AlGaYLa (space group F-43m) by DFT (PBEsol) → density of states within about 0.2 eV of the Fermi level 0.431 states/eV per atom, mean Fermi velocity 4.737 10⁵ m/s, shear modulus (Hill average) 37.81 GPa, Young's modulus (Hill average) 94.44 GPa, elastic constant C11 87.59 GPa, elastic constant C12 50.26 GPa
GaMnIr2 (space group P4/mmm), same cell size and shape as Ir2ZnGa by mBEEF → density of states within about 0.2 eV of the Fermi level 0.537 states/eV per atom, mean Fermi velocity 3.587 10⁵ m/s, spin polarisation near the Fermi level 82.87 %, largest spin moment on one atom 3.799 μB
CuCa2Si (space group Amm2), same cell size and shape as Ca2IrSi by OFR2 → density of states within about 0.2 eV of the Fermi level 0.709 states/eV per atom, mean Fermi velocity 3.412 10⁵ m/s
Zn2CuZr (space group F-43m), same cell size and shape as ZrAuZn2 by hybrid DFT (HSE06) → density of states within about 0.2 eV of the Fermi level 0.309 states/eV per atom, mean Fermi velocity 7.699 10⁵ m/s